We ran rev-vdW-DF2 on the reaction CH3CH2OH* → CH2CH2OH* + H* on Pt(111) and found that its length of the breaking C-H bond in the transition state is 1.47 Å, its magnitude of the TS imaginary frequency with the slab atoms held fixed is 907 cm-1, its net QTAIM charge on the adsorbate in the transition state is 0.21 e and its E_ZPE(TS) − E_ZPE(IS) is -0.13 eV. When C on Si's site next to F on C's site in 4H-SiC [P63mc] (4H polytype, charge -3, on the Si site with 4 C at 1.89 to 1.90 Å, atom: C with 3 Si at 1.76 to 1.77 Å, 2.4 Å from the defect) is calculated with PBEsol ΔSCF on r²SCAN geometries (remark: such values missed their lab check), the C 1s core-level shift relative to the same site in the perfect crystal is -3.08 eV and the C 1s core-level shift with respect to the site-averaged pristine bulk value is -3.06 eV. We ran PW6B95-D3(BJ)//ωB97X-D3(BJ) on the reactant-side complex (gas-phase ligand exchange, Ga(CH₃)F₂ + Al(CH₃)₃ → Ga(CH₃)₂F + Al(CH₃)₂F) (multiplicity: singlet) (remark: not checked against measurements) and found that its relative enthalpy at 298 K (vs. separated reactants) is -49.2 kJ mol⁻¹. We ran harmonic transition-state theory on rev-vdW-DF2 on the CHC–H bond-breaking step C₂H₂* → CHC* + H* on Al-terminated D023-ZrAl₃(110) (remark: this method missed its lab check on barriers) and found that its log10 k_f(200 °C) in s⁻¹ is -2.1, its log10 k_f(300 °C) in s⁻¹ is 0.7, its log10 k_f(400 °C) in s⁻¹ is 2.7, its common logarithm of the rate constant of the back reaction in s⁻¹ per site, at 300 °C and unit coverages is 6.3 and its common logarithm of the reaction probability per molecule striking the surface from the gas at 300 °C is 0.0. We ran RPBE on a single Ti adatom at a B step (with a triangular microfacet) of Pd(111) (remark: the same calculation in r2SCAN+rVV10 missed its lab check on metal adatoms; the adatom is metastable, as it's lower once it enters or rearranges the surface; the slab's magnetism may be an artefact) and found that its adsorption energy at the base of the step, with respect to an isolated atom (negative means binding) is -6.483 eV. We ran r²SCAN+rVV10 on a Cl atom (in Cl3Hf; bonded to Hf; one of 3 alike) of reacted HfCl4 (split into Cl3HHfO (with OH from the slab, on O) and Cl (on Ge)) on OH/H-terminated Ge(100)-(2×1) (one of each per dimer, all OH on the same side of the dimer row) (adsorbed at an areal density of 0.78/nm²) (remark: other products may be lower) and found that its d_Cl-Hf is 2.36 Å and its height along the surface normal, measured from the adsorbate-free slab's topmost heavy atom is 2.9 Å. We ran TASK on r²SCAN geometries on InGaZnO₄ (R3m) doped with tantalum to 7.7×10²⁰ atoms/cm³ (6.25% of the zinc sites) (crystal with separate Ga and Zn layers, neutral dopants in a periodic supercell, undoped r2SCAN lattice parameters, C_s site symmetry, without SOC) (remark: not checked against measurements) and found that its scattering potential of the dopant for conduction electrons (product of cell volume and r.m.s. matrix element, wave vector change 0.60 Å⁻¹, 1.09 eV from the band edge) is 38 eV Å³. When the complex formed by a W vacancy and C incorporated on the S sublattice in 2H-tungsten(IV) sulfide [P6₃/mmc] (2H polytype, at the measured lattice, charge -2, C1 symmetry, local vibrational mode: the 3rd highest of 4) is calculated with HSE, the harmonic wavenumber is 544 cm-1. When the reaction Si-H* + AlEt3 → Si-Et* + AlHEt2 (ligand's swap with surface hydrogen) on Si(100)-2×1 fully terminated by H–Si–Si–H dimers (1.18 nm² supercell) is calculated with HSE06-D3(BJ)//r²SCAN+rVV10 (remark: its k-points omit Γ, so the gap may be too wide), the lowest unoccupied eigenvalue of the final-state slab (E_vac = 0, any gas-phase product removed) is -3.18 eV. We ran r²SCAN on the recoil ejection of H from the surface of fluorinated monoclinic HfO2(001), with 7.6 bridging F per nm², then modified (added HF: 0.9 per nm²) (kick along the outward normal to the H atom, which has 1 H-O bond to the surface and lies 0.04 Å below the highest atom, 1.06 nm² cell at 0 K) and found that its r(H–O) of the bond to the substrate prior to the kick is 0.97 Å, its net atomic charge from Bader analysis of the H atom about to be kicked is 0.71 e and its avg. Bader charge (bonded O neighbors, pre-kick) is -1.32 e. When the reaction CH* → C* + H* on Si-terminated HfSi(210) (axes b < c < a) is calculated with RPBE//rev-vdW-DF2 (remark: not checked against measurements; the surface itself rearranges), the Δ_rE for separately adsorbed species is 1.01 eV. When Sb_Al at the Sb core of the 90° Shockley partial dislocation in aluminium antimonide (AlSb) [F4̄3m] (Burgers vector 1/6⟨112⟩, line along ⟨110⟩, glide plane (111), core structure: glide set, with the double-period reconstruction, one defect per 17.5 Å of line) is calculated with r²SCAN, the distance between antimony and its closest atom in the bulk, charge +1 is 2.91 Å, the Löwdin atomic charge on Sb in the bulk (q = +1) is 0.20 e and the Hirshfeld magnetic moment of Sb in the bulk in charge state +1 is 0.05 μ_B. We ran HSE06 ΔSCF on r²SCAN+rVV10 geometries on an F atom (bonded to 3 La of the surface; F-surface La 2.38 to 2.55 Å) of reacted NF3 (split into NO (with O from the slab, on La and O) and 3 × F (on La)) on pristine hexagonal La₂O₃(0001) (adsorbed at an areal density of 0.83/nm²) (remark: not checked against measurements; other products may be lower; a little less sure, as it converged slowly) and found that its F 1s core-electron binding energy shift (ΔCEBE) relative to F bound to N in an isolated NF₃ molecule is -5.73 eV. When the etch step (*N)SiF3 + CHF3(g) → *N(CHF2) + SiF4(g) (CHF3 breaking the last Si-N back bond; once the site has reacted with 2 HF) on β-Si₃N₄(0001) slab capped with 6.0 NH₂/nm² and 6.0 NH/nm² (1.50 nm² surface cell) is calculated with RPBE//r²SCAN+rVV10 (remark: not checked against measurements; a better way to the gas may need less), the E_des of the gaseous product is -0.32 eV. When Si-O bond breaking by HF(aq) in SiO₂ modeled as a Si(OH)₂F-OSi(OH)₃ cluster (explicit solvation +1 H₂O, etchant 1 mol·L⁻¹, associative alternative to the lowest path located) is calculated with PBE0-D3(BJ)/SMD//B3LYP-D4 (remark: this method missed its lab check), the Gibbs free energy barrier at 25 °C (largest rise from the reactants or any preceding minimum) is 59.0 kJ mol⁻¹. When Pb incorporated on the Zn sublattice in wurtzite zinc monoxide [P6₃mc] (most favourable atomic arrangement for each defect charge) is calculated with HSE (remark: not checked against measurements), the relaxation volume for q = +2, E_F at the VBM is 15.2 Å^3, the ΔV_rel (q = +2, E_F = E_C) is 20.4 Å^3, the ∂E^f/∂ε_biax, (001) plane, tensile ε > 0, q = +2, E_F = VBM is -200 meV/% and the dE^f/dε under [100] uniaxial tension, charge state +2, E_F = E_V is -56 meV/%.